wolframite-type MgWO4 in P2/c, Mn substituting for W, 1 in 4 by DD-r²SCANH -> computed E_LUMO − E_HOMO 2.946 eV, total spin magnetic moment of the cell 1 Bohr magnetons, maximum site-projected spin moment 2.282 Bohr magnetons
Y₂RhAl₈ intermetallic in P4/mmm by DFT (PBEsol) -> electronic DOS in a window of about ±0.4 eV centered on the Fermi energy 0.289 states/eV per atom
lead tin telluride PbSn₅Te₆ in C2/m, (0 1 0) surface plane, 20.1 Å film by HSEsol -> conduction band minimum below the vacuum level 4.32 eV
Ir₇Pt intermetallic in Fm3̄m by OFR2 -> electronic DOS in a window of about ±0.4 eV centered on the Fermi energy 1.105 states/eV per atom
rubidium lithium yttrium chloride RbLi₂YCl₆ in R3̄, (112̄0) surface plane, 6.5 Å film by HISS -> ionization potential (IP) 8.49 eV
rubidium nickel sulfide Rb₂Ni₃S₄ in Fmmm by r2SCAN meta-GGA -> computed width of the largest electronic gap close to EF 1.020 eV, computed E_LUMO − E_HOMO 1.020 eV
CaScSe2 in R-3m by MACE-MPA-0 (machine-learned potential) -> formation energy -1.78 eV atom⁻¹
radium cadmium phosphide RaCd₂P₂ in I4/mmm, (1 0 0) surface plane, 8.5 Å film by r2SCAN meta-GGA -> specific surface energy 0.77 J m⁻²
sodium titanium oxide Na₄TiO₄ in P1̄, neutral oxygen monovacancy (site 2 of 4), 36-atom cell, from the pure elements by DFT-LDA -> defect formation enthalpy ΔHf 6.06 eV
potassium copper carbide KCuC₂ in P4₂/mmc by HSE06 hybrid DFT -> computed width of the largest electronic gap close to EF 3.133 eV, computed E_LUMO − E_HOMO 3.133 eV
Hf3TiC4 in Pmmm, neutral Ti vacancy, 32-atom cell by r2SCAN meta-GGA -> electronic DOS in a window of about ±0.4 eV centered on the Fermi energy 0.236 states/eV per atom
MoWS₂Se₂ in Pmc2₁, 2D slab, 1 layer by DFT-LDA -> conduction-band effective mass 0.41 m_e
Fe2PtAl3 in P4/mmm, (110) surface, 8.2 Å film by SOGGA -> WF 4.82 eV
titanium vanadium molybdenum nitride TiVMo₂N₄ in P3m1, (112̄0) surface plane, 4.2 Å film by r2SCAN meta-GGA -> specific surface energy 2.61 J m⁻²
Ta5Mo3 in P4/mmm, (110) surface, 6.8 Å film by MACE-MPA-0 (machine-learned potential) -> specific surface energy 2.65 J m⁻²
Ca₂PF(0 1 0) in Pmmn, 8.5 Å film by HSE12s -> ionization potential (IP) 2.31 eV